When the band of the Si-H stretch of SiH bonded to three Si (one mode per cell) at the reacting site after the step PH3(g) → PH2* + H* (at two neighbouring top atoms (bare Si and bare Si)) on otherwise hydrogen-terminated Si(111) surface (simulation cell of 1.2 nm²) is calculated with DFT (PBEsol) (remark: not checked against measurements; the product may have lower forms), the per-cell infrared absorption intensity for light polarized normal to the surface is 7.8 km/mol.
When the band of the antisymmetric C-H stretch of CH2 bonded to two C (mixed with the antisymmetric C-H stretch of CH2 bonded to C and Si; antisymmetric C-H stretch of CH3 bonded to C; one mode per cell) at the reacting site after the step N-H* + Si(nPr)Cl3 → N-Si(nPr)Cl2* + HCl on β-Si3N4(0001) with NH2 and NH coverages of 6.0 and 6.0 nm⁻² (simulation cell of 1.5 nm²) is calculated with r2SCAN+rVV10 (remark: not checked against measurements; the product may have lower forms), the per-cell infrared absorption intensity for light polarized normal to the surface is 2.1 km/mol.
When the band of the Al-N stretch of N bonded to Al and two C (mixed with the motion of the slab's own bonds; one mode per cell) at the reacting site after the step SiMe3(NMe2) → SiMe3* + NMe2* on bare AlN(10-10) (simulation cell of 0.9 nm²) is calculated with rev-vdW-DF2 (remark: not checked against measurements; the product may have lower forms), the per-cell infrared absorption intensity for light polarized normal to the surface is 3.5 km/mol.
When the band of the antisymmetric Si-Cl stretch of Cl bonded to Si (one mode per cell) at the reacting site after the step SiH2Cl2(g) → SiHCl2* + H* (at two bonded surface atoms (bare Ge and bare Ge)) on otherwise hydrogen-terminated Ge(110) surface (simulation cell of 1.4 nm²) is calculated with rev-vdW-DF2 (remark: not checked against measurements; the product may have lower forms), the per-cell infrared absorption intensity for light polarized normal to the surface is 0.0 km/mol.